Calculated properties

## In₂Al₂SbAs₃ [P4̄m2, #115], under uniaxial strain of -1.5% in the [001] direction
hybrid DFT (HSE06) results
calculated band-gap energy: 1.10 eV

## TaZr2S6 [P-3m1]
r2SCAN+D3(BJ) results
calculated band-gap energy: 0.00 eV

## Hg4MgS5 [R-3m]
DFT (r2SCAN) results
calculated band-gap energy: 0.00 eV

## WFe₃Si₂ [P4/mmm, #123], under uniaxial strain of +0.75% in the [100] direction
mTASK results
calculated band-gap energy: 0.00 eV